First-principles data

At the HSE06+SOC level, electrons as charge carriers in tetragonal PtO (P4_2/mmc, No. 131) shows a Seebeck coefficient at 600 K (doping 1e+18 per cm³) of -724 μV/K, a Seebeck coefficient at 600 K (doping 1e+19 per cm³) of -526 μV/K, a Seebeck coefficient at 600 K (doping 1e+20 per cm³) of -329 μV/K and a Seebeck coefficient at 600 K (doping 1e+21 per cm³) of -145 μV/K.
At the r²SCAN+SOC level, electrons as charge carriers in orthorhombic Y3WB7 (Cmcm, No. 63) (remark: The undoped crystal's own electrons and holes change the coefficient by 10 μV/K or more up to 10²¹ per cm³ at 300 K, up to 10²¹ at 600 K and up to 10²¹ at 900 K, and the second set's often at heavier doping and lower temperature too. Those values hang on the overlap, and on giving electrons and holes the same relaxation time. r2SCAN can close a real gap. HSE06 gives these bands no gap) shows a Seebeck coefficient at 600 K (doping 1e+19 per cm³) of -8 μV/K.
According to HSE06+SOC, mobile holes (h⁺) in monoclinic InCl3 (C2/m, No. 12) has a Seebeck coefficient at 600 K (doping 1e+18 per cm³) of 836 μV/K, a Seebeck coefficient at 600 K (doping 1e+19 per cm³) of 638 μV/K, a Seebeck coefficient at 600 K (doping 1e+20 per cm³) of 440 μV/K and a Seebeck coefficient at 600 K (doping 1e+21 per cm³) of 245 μV/K.
At the HSE06+SOC level, electrons as charge carriers in orthorhombic ReP3 (Pnma, No. 62) shows a Seebeck coefficient at 600 K (doping 1e+18 per cm³) of -244 μV/K, a Seebeck coefficient at 600 K (doping 1e+19 per cm³) of -378 μV/K, a Seebeck coefficient at 600 K (doping 1e+20 per cm³) of -223 μV/K and a Seebeck coefficient at 600 K (doping 1e+21 per cm³) of -121 μV/K.